Simulation summary

| Formula | Symmetry | System | Theory | Calculated E$_{gap}$ [eV] | measured |
|---|---|---|---|---|---|
| Zr$_3$SnN | Cmcm | lattice fixed to that of Ti$_3$SnN | HSE06 hybrid DFT | 0.00 | - |
| ZnGa$_2$SnO$_6$ | R3 | - | DSH | 4.79 | - |
| MgHg$_2$STe$_2$ | Cm | under an applied pressure of 2 GPa | HSE06 hybrid DFT | 0.94 | - |
| MnO2 | Pnnm | - | WC | 0.00 | MnO2 (phase not stated): band gap = 0.25 eV |